Computed values

Crystal; System; Functional; Remark; Fermi-level-independent charge state in the band gap of amorphous Si3N4 [e]
a Si dangling bond (backed by three N) with added Cl near the interface of SiO2 on Si3N4; 2.0 Å into the amorphous Si3N4 from interface 1; HISS; "one site in one model; shallow levels aren't counted; a lower structure may be missing"; 0.00